r2SCAN+rVV10 predicts that La4PtTe3 (Cmmm) has a colour CIELAB (L*) of 52, a colour CIELAB (a*) of 5, a colour CIELAB (b*) of -14 and a colour CIELAB (C*) of 15.
r2SCAN gives Nb$_4$ZnGaC$_2$ (P-6m2) a colour CIELAB (L*) of 73, a colour CIELAB (a*) of 2, a colour CIELAB (b*) of -6 and a colour CIELAB (C*) of 6.
r2SCAN predicts that BaPdPtSn$_2$ (P4/nmm) has a colour CIELAB (L*) of 81, a colour CIELAB (a*) of 1, a colour CIELAB (b*) of 16 and a colour CIELAB (C*) of 16.
r2SCAN+rVV10 predicts that La$_3$MgO (Pmmm) has a colour CIELAB (L*) of 83, a colour CIELAB (a*) of -2, a colour CIELAB (b*) of 7 and a colour CIELAB (C*) of 7.
r2SCAN+rVV10 gives Sr4Zn3Sb8 (I-42m) a colour CIELAB (L*) of 59, a colour CIELAB (a*) of 18, a colour CIELAB (b*) of -10 and a colour CIELAB (C*) of 21.
r2SCAN gives Pd$_5$Au$_4$Zn (P4/mmm) a colour CIELAB (L*) of 80, a colour CIELAB (a*) of 2, a colour CIELAB (b*) of 5 and a colour CIELAB (C*) of 5.
r2SCAN gives WRu$_2$ (C2/m) a colour CIELAB (L*) of 85, a colour CIELAB (a*) of -1, a colour CIELAB (b*) of 2 and a colour CIELAB (C*) of 3.
r2SCAN gives BaAgGaSn2 (I-4m2) a colour CIELAB (L*) of 80, a colour CIELAB (a*) of -1, a colour CIELAB (b*) of 0.00 and a colour CIELAB (C*) of 1.
r2SCAN gives YPt$_2$B$_2$ (C2/c) a colour CIELAB (L*) of 72, a colour CIELAB (a*) of 1, a colour CIELAB (b*) of 7 and a colour CIELAB (C*) of 7.
r2SCAN gives Sc$_3$NiPd (P2$_1$/m) a colour CIELAB (L*) of 75, a colour CIELAB (a*) of 2, a colour CIELAB (b*) of 9 and a colour CIELAB (C*) of 9.
r2SCAN gives YPt$_7$Sb$_2$P$_2$ (I4/mmm) a colour CIELAB (L*) of 81, a colour CIELAB (a*) of -1, a colour CIELAB (b*) of 0.00 and a colour CIELAB (C*) of 1.
r2SCAN gives MnPd4Au4 (I4/mmm) a colour CIELAB (L*) of 80, a colour CIELAB (a*) of 1, a colour CIELAB (b*) of 5 and a colour CIELAB (C*) of 5.
r2SCAN gives Ta$_2$Nb$_2$Tc (I4/mmm) a colour CIELAB (L*) of 79, a colour CIELAB (a*) of 2, a colour CIELAB (b*) of 0.00 and a colour CIELAB (C*) of 2.
r2SCAN predicts that La$_2$RhPt (Amm2) has a colour CIELAB (L*) of 79, a colour CIELAB (a*) of -2, a colour CIELAB (b*) of 2 and a colour CIELAB (C*) of 3.
r2SCAN+rVV10 predicts that SrLa$_6$Te$_8$ (Fm-3m) has a colour CIELAB (L*) of 48, a colour CIELAB (a*) of 2, a colour CIELAB (b*) of -17 and a colour CIELAB (C*) of 17.
r2SCAN predicts that CaAuZn$_2$Si (I4mm) has a colour CIELAB (L*) of 77, a colour CIELAB (a*) of -4, a colour CIELAB (b*) of -5 and a colour CIELAB (C*) of 6.
r2SCAN predicts that BaRhIn4 (Cmcm) has a colour CIELAB (L*) of 83, a colour CIELAB (a*) of 0.00, a colour CIELAB (b*) of 5 and a colour CIELAB (C*) of 5.
r2SCAN gives BaRh2In2 (I4/mmm) a colour CIELAB (L*) of 78, a colour CIELAB (a*) of -3, a colour CIELAB (b*) of 0.00 and a colour CIELAB (C*) of 3.
r2SCAN predicts that CaLaPd$_5$Ga$_2$ (P4/mmm) has a colour CIELAB (L*) of 79, a colour CIELAB (a*) of -4, a colour CIELAB (b*) of 3 and a colour CIELAB (C*) of 5.
r2SCAN predicts that Au$_4$SnSb$_3$ (Imm2) has a colour CIELAB (L*) of 87, a colour CIELAB (a*) of 0.00, a colour CIELAB (b*) of 5 and a colour CIELAB (C*) of 5.
r2SCAN gives Mg2PdAg (P4/mmm) a colour CIELAB (L*) of 86, a colour CIELAB (a*) of 13, a colour CIELAB (b*) of 3 and a colour CIELAB (C*) of 13.
r2SCAN gives ZrPdCu$_4$ (F-43m) a colour CIELAB (L*) of 79, a colour CIELAB (a*) of 0.00, a colour CIELAB (b*) of 3 and a colour CIELAB (C*) of 3.
r2SCAN predicts that Zr$_2$Pd$_3$Au (P4mm) has a colour CIELAB (L*) of 71, a colour CIELAB (a*) of -5, a colour CIELAB (b*) of -3 and a colour CIELAB (C*) of 6.
r2SCAN gives Ca$_2$RhPt$_3$Si$_4$ (P-4m2) a colour CIELAB (L*) of 81, a colour CIELAB (a*) of -3, a colour CIELAB (b*) of 7 and a colour CIELAB (C*) of 8.
r2SCAN predicts that Sc$_{12}$Ni$_6$P (Im-3) has a colour CIELAB (L*) of 77, a colour CIELAB (a*) of -2, a colour CIELAB (b*) of 2 and a colour CIELAB (C*) of 2.
r2SCAN predicts that Ta$_2$Ru$_3$Zn (P4/mmm) has a colour CIELAB (L*) of 79, a colour CIELAB (a*) of 1, a colour CIELAB (b*) of 1 and a colour CIELAB (C*) of 2.
r2SCAN gives MnCo2 (Fd-3m) a colour CIELAB (L*) of 80, a colour CIELAB (a*) of -1, a colour CIELAB (b*) of 0.00 and a colour CIELAB (C*) of 1.
r2SCAN gives Sc$_4$AuGeC$_2$ (P-6m2) a colour CIELAB (L*) of 79, a colour CIELAB (a*) of -3, a colour CIELAB (b*) of 5 and a colour CIELAB (C*) of 6.
r2SCAN predicts that Y3Pd4In2 (C2/m) has a colour CIELAB (L*) of 75, a colour CIELAB (a*) of 5, a colour CIELAB (b*) of 8 and a colour CIELAB (C*) of 10.
r2SCAN gives L21 Co$_2$CrAl a colour CIELAB (L*) of 78, a colour CIELAB (a*) of -3, a colour CIELAB (b*) of -8 and a colour CIELAB (C*) of 8.
r2SCAN gives ScIrAl (Pnma) a colour CIELAB (L*) of 76, a colour CIELAB (a*) of 2, a colour CIELAB (b*) of -4 and a colour CIELAB (C*) of 4.
r2SCAN predicts that Mg8Rh4B (Fd-3m) has a colour CIELAB (L*) of 81, a colour CIELAB (a*) of 1, a colour CIELAB (b*) of 1 and a colour CIELAB (C*) of 1.